First-principles data

formula	case	theory	remark	result
an α-In2Se3-type monolayer of AlInSeTe2 (Te-Al-Se-In-Te from the bottom)	relaxed from a polar start, fourfold metal below and sixfold above	LDA	not checked against measurements	a-axis lattice constant 4.114 Å; thickness t between the top and bottom planes of atoms 6.65 Å; z of the middle anion minus the mean metal z 0.343 Å; 2D polarization P$_{z}$ (+z upward, normal to the layers) -9.59 pC/m; out-of-plane electrostatic potential difference Δφ, vacuum above minus below -1.083 V
a bilayer of ZrSSe (S-Zr-Se from the bottom) on GaSe sliding from AbbA BaC to AbbA CbA stacking	sites lettered from the bottom, anions in capitals, strained to a common lattice	LDA	not checked against measurements	a-axis lattice constant 3.683 Å; change in the electrostatic potential step (top vacuum minus bottom vacuum) 21.0 mV; switchable 2D polarization (half the absolute change in out-of-plane dipole moment per unit area) 0.093 pC/m; ΔE$_{slide}$ from AbbA CbA stacking 27.42 meV per unit cell; sliding barrier per area (out of AbbA CbA stacking) 2.334 meV/Å²; sliding barrier out of AbbA BaC stacking 4.68 meV per unit cell
a bilayer of GaSe-type Ga2SSe (Se-Ga-Ga-S from the bottom) on GaSe-type Ga2SSe (S-Ga-Ga-Se from the bottom) sliding from AbbA BaaB to AbbA CbbC stacking	sites lettered from the bottom, anions in capitals	LDA	not checked against measurements	lattice constant (fixed at the monolayer value) 3.620 Å; energy barrier to sliding out of AbbA BaaB stacking 15.40 meV per unit cell; sliding barrier per area (out of AbbA BaaB stacking) 1.357 meV/Å²; barrier to interlayer sliding starting from AbbA CbbC stacking 8.85 meV per unit cell; peak interlayer shear stress (out of AbbA BaaB stacking) 290 MPa
bilayer of GaSe-type GaInS2 (S-In-Ga-S from the bottom) on SnSe2 sliding from AbC AccA to AbC BaaB stacking	sites lettered from the bottom, anions in capitals, strained to a common lattice	optB86b-vdW	not checked against measurements	a-axis lattice constant 3.774 Å; change in the electrostatic potential step (top vacuum minus bottom vacuum) -37.2 mV; switchable 2D polarization (half the absolute change in out-of-plane dipole moment per unit area) 0.165 pC/m
a bilayer of α-In2Se3-type Al2Te3 (fourfold side down) on α-In2Se3-type Al2Te3 (fourfold side up) sliding from AcBbA BcCaB to AcBbA CaAbC stacking	sites lettered from the bottom, anions in capitals	r²SCAN+rVV10	not checked against measurements	lattice constant (fixed at the monolayer value) 4.085 Å; magnitude of the vacuum-level difference across a freestanding α-In$_{2}$Se$_{3}$-type Al$_{2}$Te$_{3}$ layer on this lattice 1.431 V; change in the electrostatic potential step (top vacuum minus bottom vacuum) 24.0 mV; switchable 2D polarization (half the absolute change in out-of-plane dipole moment per unit area) 0.106 pC/m; interlayer adhesion energy 14.62 meV/Å^2; max. interlayer shear stress 254 MPa
monolayer of AlInS$_{3}$ adopting the α-In$_{2}$Se$_{3}$ structure, layer sequence S–In–S–Al–S from top to bottom	relaxed from a polar start, fourfold metal below and sixfold above	r2SCAN	not checked against measurements; another form is lower than the polar one	a-axis lattice constant 3.754 Å; thickness t between the top and bottom planes of atoms 6.02 Å; z of the middle anion minus the mean metal z 0.237 Å; 2D polarization P$_{z}$ (+z upward, normal to the layers) -17.36 pC/m; out-of-plane electrostatic potential difference Δφ, vacuum above minus below -1.960 V
In$_{2}$S$_{3}$ bilayer (α-In$_{2}$Se$_{3}$ type) with the upper layer fourfold side down on the lower layer fourfold side up, sliding from AcBbA BcCaB to AcBbA CaAbC	at -2% biaxial strain, sites lettered from the bottom, anions in capitals	LDA	not checked against measurements; a layer's own planes slip at some shifts, so it may keep its form only by symmetry	lattice constant (fixed at the monolayer value under this strain) 3.748 Å; change in the electrostatic potential step (top vacuum minus bottom vacuum) 3.8 mV; switchable 2D polarization (half the absolute change in out-of-plane dipole moment per unit area) 0.017 pC/m; max. interlayer shear stress 339 MPa